Calculated properties

- MgCdZn₂O₄ [R3m], +1% strain applied along the [0001] axis: DFT (r2SCAN) a 3.281 Å, c lattice constant 33.27 Å, crystal density 5.326 g/cm³, average nearest-neighbor distance ⟨dNN⟩ 1.991 Å, smallest first-neighbour distance of magnesium 1.967 Å, distance from magnesium to the furthest atom in its first coordination sphere 1.992 Å
- Ga₃AlN₂Sb₂ [Pm]: PET-OMat-S (machine-learned potential) GH 29.12 GPa, aggregate Young's modulus Y (VRH) 71.83 GPa, VRH Poisson's ratio 0.233, longitudinal sound speed in the polycrystalline material 3.918 km/s, polycrystalline transverse sound velocity 2.311 km/s, θD from the mean sound velocity 284.1 K
- NaLiV₂Se₃S [C2/m], (001) biaxial strain, ε = +3%: hybrid DFT (HSE06) calculated electronic band gap 0.70 eV
- super-tetragonal BiFeO₃: optB88-vdW net magnetic moment μ 0.00 Bohr magnetons per atom [lab value: BiFeO3 (perovskite): saturation moment per atom = 0.01 μB (in a saturating field, 5 K, weak ferromagnetism of canted antiferromagnet, epitaxial film, SQUID magnetometry)]